First-principles data

a-InGaZnO4 cooled at a rate of 270 × 10¹² K/s, O atom (bonded to 2 In and 1 Zn at 1.96 to 2.13 Å), quenched sample no. 6, free of defects
functional: HSE06 on r²SCAN geometries
remark: such values missed their lab check; a learned potential made the glass
NQCC C_Q for ¹⁷O: 5.93 MHz

amorphous SiO2 with a methylated surface, used as a model of SiOCH, having 2.8 Si-CH3 and 1.4 OH per square nanometer, bis(ethylcyclopentadienyl)ruthenium adsorbed on a full inhibitor layer of benzoic acid (bound by PhCOOH + OH* → C7H5O2* + H2O; 0.7 per nm²), 1.45 nm² surface unit cell, gas-phase pressure of 10 Pa
functional: transition-state theory on HSE06-D3(BJ)//r²SCAN+rVV10
remark: not checked against measurements; one patch of a glass that a learned potential made; the slab may have a lower form; with estimated vibrations
log10 of the equilibrium site occupancy (fraction of sites) by the intact molecule at 250 °C, neglecting reactions: -6.3